Calculated properties

ErRhAl (Pnma)
functional: DFT (PBE)
formation energy: -0.93 eV/atom

Al2Ba3Si2 (Immm)
functional: DFT (r2SCAN)
formation energy: -0.46 eV/atom

FeHg4Se5 (Imm2)
functional: DFT (r2SCAN)
formation energy: -0.25 eV/atom

S3O4Cl6 (C2)
functional: r2SCAN+D4
formation energy: -0.57 eV/atom